First-principles data

1. (100)-oriented Ag3PTe4 surface (space group Pmn21, No. 31), slab thickness = 17.3 Å: r2SCAN electron affinity 3.9 eV
2. (110)-oriented Mo4W2Ta surface (space group I4mm, No. 107), slab thickness = 11.1 Å: EAM (force field) γ_surf 2.3 J/m²
3. (001)-oriented orthorhombic CrEuO3 surface, slab thickness = 8.0 Å: r2SCAN (remark: not the ground state; doubtful: a label or description may not fit the structure that was computed) D(E) averaged from about 0.2 eV below to about 0.2 eV above EF 0.588 states/eV per atom
4. (001)-oriented V4MgS8 surface (space group F-43m, No. 216), slab thickness = 4.9 Å: PBEsol largest atomic spin magnetic moment 1.298 Bohr magnetons
5. (010)-oriented Sn4Au4Cu3Ag surface (space group C2/m, No. 12), slab thickness = 6.5 Å: HISS (remark: doubtful: the k-mesh, or the interpolation on it, may be too coarse) work function Φ 4.5 eV
6. Al2ZnNi3 (space group P4/mmm, No. 123): r2SCAN+rVV10 E_f -0.5 eV per atom
7. Ni2PtFe (space group I4/mmm, No. 139), neutral vacant Fe site, 32 atoms per supercell: HSE06 largest atomic spin magnetic moment 3.531 Bohr magnetons
8. PbSrCu2Lu2Se6 (space group Amm2, No. 38): HSE06 calculated bandgap 2.1 eV
9. AuBa3 (space group Cmcm, No. 63): TM D(E) averaged from about 0.2 eV below to about 0.2 eV above EF 1.316 states/eV per atom
10. InPt6Cr (space group P4/mmm, No. 123), Nb substitutional on Cr, site fraction 1/4: PBEsol D(E) averaged from about 0.4 eV below to about 0.4 eV above EF 0.807 states/eV per atom, spin polarisation of the electronic states near the Fermi level 38.62 %, net magnetic moment of the simulation cell (spin only) 7.579 Bohr magnetons, largest atomic spin magnetic moment 2.611 Bohr magnetons
11. NiAuSb (space group F-43m, No. 216), neutral vacant Au site, 24 atoms per supercell: PBEsol D(E) averaged from about 0.4 eV below to about 0.4 eV above EF 0.588 states/eV per atom
12. Ta2WMoS8 (space group P3m1), neutral S-on-W antisite, 48-atom cell, from the pure elements: HSE06+D3(BJ) (remark: doubtful: it includes the strain energy of another functional's geometry) energy of formation 6.5 eV
13. Mn3Nb6O11 (space group P-3m1, No. 164), neutral vacant O site (next to 2 Mn and 2 Nb), supercell size: 40 atoms, reference: pure elements: r2SCAN+rVV10 (remark: not the ground state; doubtful: it includes the strain energy of another functional's geometry) energy of formation 5.8 eV
14. 15R-SiC: BEEF-vdW calculated largest eigenvalue gap in the neighborhood of the Fermi level 2.151 eV, calculated HOMO-LUMO energy gap ΔEHL 2.151 eV; vs lab value: band gap = 3.05 eV (15R, indirect, exciton gap)
15. Nb3In (space group Pm-3n), Hf substituting for Nb, 1 in 24: PBEsol substitution energy E_sub -0.2 eV
16. Hg2SSe (space group I-42d, No. 122): HSE12s volume 28 A^3/atom